Calculated properties

Calculations on a (11-20) slab of Ba3ZnTiWO9 in P6_3mc (outermost layer 2 O, subsurface O) with DFT (r2SCAN) yield a γ_surf of 0.9 J m-2.
With r2SCAN+U, we obtain for a (01-15) slab of ZnMn3O7 in R-3 (outermost layer O, subsurface O, Zn, O (out of MnO2), MnO (out of MnO2), Mn, O and MnO) an outward relaxation of surface O atoms relative to the slab center of -0.04 Å.
With DFT (r2SCAN), we obtain for a (100) slab of CaLaFe2O6 in Pmn2_1 (outermost layer CaLaO2, subsurface 2 O) an electron work function of 3.0 eV.
Calculations on the (110) surface of LiScSi2O6 in C2/c (ending in O over Sc, from the bulk band edges) with DFT (r2SCAN) yield an ionization potential of 7.9 eV.